Calculated properties

[HSE06 on r2SCAN geometries] a-In–Ga–Zn–O with cation ratio In:Ga:Zn = 1:1:2, Ga atom (bonded to 4 O; 3.16 Å from the defect) at interstitial H (charge +1; as a hydroxyl; nearest metals Ga at 2.4 Å, Zn at 2.6 Å, Zn at 2.8 Å, Ga at 2.8 Å and In at 3.0 Å) (remark: such values missed their lab check; a learned potential made the glass): quadrupole interaction constant C_Q of the ⁷¹Ga nucleus = -19.0 MHz
[DFT-r2SCAN] reduced-density amorphous InGaZnO4 (ρ = 4.75 g cm⁻³), Ga atom (bonded to 4 O at 1.83 to 1.91 Å), quenched sample no. 4, free of defects (remark: such values missed their lab check; a learned potential made the glass; the sign means little, as η is near 1): quadrupole interaction constant C_Q of the ⁷¹Ga nucleus = -15.6 MHz, electric-field-gradient (EFG) asymmetry η = 0.94